Compound	Symmetry	Theory	Bulk modulus B_0 [GPa]
Sc2AlSi2	P4/mbm	r²SCAN	108
CrZrO4	C2/c	r2SCAN+U	237